MgLaRhSi2 (I-4m2) by DFT-r2SCAN => N(E) within ~0.2 eV of E_F 0.386 states/eV per atom